Simulation summary

GaAl5As6 (Pmm2, no. 25), As-site Sn (site 2 of 4), 1-in-12 replacement | DFT (r2SCAN) (remark: doubtful: it includes the strain energy of another functional's geometry) | substitution energy: 2.4 eV
SrCaF4 (P4/mmm, no. 123), Ca-site Bi, 1-in-4 replacement | RPBE (remark: doubtful: it includes the strain energy of another functional's geometry) | substitution energy: 7.1 eV
SiGe (R3m, no. 160), Ge-site As (site 3 of 5), 1-in-20 replacement | DFT (r2SCAN) (remark: doubtful: it includes the strain energy of another functional's geometry) | substitution energy: 0.5 eV
Ti2CoAuGe2 (Pmn21), Zn substituting for Au, 1 in 4 | DFT-PBEsol | substitution energy: 0.0 eV